r²SCAN gives rhombohedral KCu₃Te₃ (space group R3̄, #148) a bulk elastic modulus of 30 GPa.

r2SCAN+rVV10 predicts that tetragonal ordered Mg₀.₂Zn₀.₈Se (space group I4̄, #82) has a bulk elastic modulus of 64 GPa.

r2SCAN+rVV10 gives orthorhombic SbAsSe₃ (space group Pnma, #62) a bulk elastic modulus of 32 GPa.

r²SCAN gives CaPd4Si3 (space group P4/mmm) a bulk elastic modulus of 134 GPa.

r²SCAN gives RbOs₂O₆ beta-pyrochlore a bulk elastic modulus of 137 GPa.

r²SCAN predicts that cubic PrThPd₆ (space group Fm3̄m, #225) has a bulk elastic modulus of 138 GPa.

r²SCAN predicts that monoclinic La₂WN₃ (space group C2/c, #15) has a bulk elastic modulus of 157 GPa.

r²SCAN predicts that monoclinic Co(SCN)₂ (space group C2/m, #12) has a bulk elastic modulus of 20 GPa.

r²SCAN predicts that orthorhombic Li₄Lu₂O₅ (space group Cmmm, #65) has a bulk elastic modulus of 118 GPa.

r2SCAN+U gives triclinic Cu₂Mg(PO₄)₂ (space group P1, #1) a bulk elastic modulus of 94 GPa.

r2SCAN+U predicts that monoclinic K₂Cr₄O₁₃ (space group Pc, #7) has a bulk elastic modulus of 16 GPa.

r²SCAN predicts that Sr2Sc2(B2O5)(BO3)2 (space group P-1) has a bulk elastic modulus of 114 GPa.